crystal & symmetry & system & method & remark & electron affinity [eV] \\
\hline
InSbTe4 & C2/m & (010) surface, 6.5 Å film & DFT-HSE06 & doubtful: this k-mesh is coarse for a metal & 4.7 \\
Nb2TiVO8(1 0 0) surface & Imm2 & 10.0 Å thick & DFT-HSE06 & doubtful: a label or description may not fit the structure that was computed & 4.3 \\